## aqueous-phase [In(C9H6NO)(H2O)4]2+, octahedral, singlet, ligand bound by 1 phenolic O and 1 ring N; ligand, in any protonation state: 8-hydroxyquinolinate
B3LYP-D4/C-PCM with no outer waters results
remark: a structure keeps a stray imaginary mode
bond length from In to the ligand's phenolic O: 2.119 Å
In–N(ring) bond length: 2.206 Å
shortest indium–water bond length: 2.217 Å
longest In–O(aqua) distance: 2.251 Å

## [In(C6H4O2)2(H2O)2]− in water, octahedral, singlet, ligand bound by 4 phenolic O; ligand, in any protonation state: catecholate
B3LYP-D4/C-PCM with no outer waters results
bond length from In to the ligand's phenolic O: 2.134 Å
In–O(water) bond distance: 2.368 Å